DFT results

r²SCAN gives La3PdPt3 in Imm2 an electrons per atom (filled shells, La 5d) of 2.0, a band centre from the Fermi level (filled shells, La 5d) of -2.78 eV, an electrons per atom (filled shells, La 4f) of 0.2, a band centre from the Fermi level (filled shells, La 4f) of -2.43 eV, an electrons per atom (filled shells, Pd 4d) of 9.3 and a band centre from the Fermi level (filled shells, Pd 4d) of -2.97 eV.
r²SCAN gives Ag5GdRa2S6 in C2/m a nearest neighbours (Ag–S) of 2.40 Å, a nearest neighbours (Gd–S) of 2.80 Å and a nearest neighbours (Ra–S) of 3.25 Å.
r2SCAN+rVV10 predicts that Au2Bi2In2Pt in C2/m has a field gradient Vzz (In) of 17.3 ×10²¹ V/m², a field gradient's asymmetry (In) of 0.31, a quadrupole coupling size (In) of 323 MHz, a highest NQR line (In) of 53.5 MHz, a field gradient Vzz (Bi) of -21.3 ×10²¹ V/m² and a field gradient's asymmetry (Bi) of 0.14.
r²SCAN gives Zr5ZnSb3 in P63/mcm a states at the Fermi level of 0.42 per eV per atom.
r²SCAN predicts that Cs2Mg5Pb3 in I4/mmm has an energy of formation of -0.24 eV per atom.
r2SCAN+rVV10 gives barium tritelluride in P-421m a mean electron mass of 0.56 electron masses.
r2SCAN shifted to the HSE06 gap + spin-orbit coupling predicts that Ba2BiGaO in P21/m has a theoretical onset above band gap of 0.07 eV, an onset of direct absorption at 10 per μm of 1.36 eV, a direct absorption at 589 nm of 39 per μm and an efficiency of an ideal solar cell 0.5 μm thick by direct absorption of 10.9 %.
r²SCAN gives MnAuSb in F-43m an absorption of a small sphere in water (400 to 700 nm) of 11 μm²/μm³ and an absorption of a small sphere in water (700 to 1350 nm) of 3.9 μm²/μm³.